First-principles data

Calculations on the (001) surface of BiAsO4 (space group I41/a) (11.9 Å film) with HSE06@PBE yield a computed band gap of 3.8 eV.

With GGA-PBE, we obtain for the GeSnO4 (001) surface (space group P21/c) (10.3 Å thick layer) a mean nearest-neighbour distance of 1.883 Å, a slab thickness d between the centres of the outermost atoms of 9.638 Å and a shortest nearest-neighbor distance of 1.768 Å.

With r²SCAN, we obtain for CrAlB3 (space group Cm) (remark: doubtful) an electronic DOS in a window of about ±0.2 eV centered on the Fermi energy of 0.144 states/eV per atom.

With LDA, we obtain for W3Re (space group Immm) an electronic DOS in a window of about ±0.2 eV centered on the Fermi energy of 0.662 states/eV per atom and an average v_F of 6.159 10⁵ m/s.

With LDA, we obtain for an ultrathin sheet of CrOBr (space group Pmmn) (2 layers thick) an ionisation energy of 5.3 eV.

With PBE+D3, we obtain for Sb2S3 (space group R-3m) a computed lowest direct bandgap of 0.313 eV. When Sb2S3 (Pnma) is measured, the smallest direct gap is 1.72 eV (single crystal, direct, optical absorption).

With GGA-PBEsol, we obtain for LaNi4Zn (space group P-6m2) (remark: doubtful) an electronic DOS in a window of about ±0.4 eV centered on the Fermi energy of 0.776 states/eV per atom.

With r²SCAN0, we obtain for a neutral P-on-In antisite (next to 3 As and 1 P) in In2AlP2As (space group P3m1) (24-atom cell) (remark: doubtful) a computed widest DOS gap near the Fermi level E_F of 1.031 eV.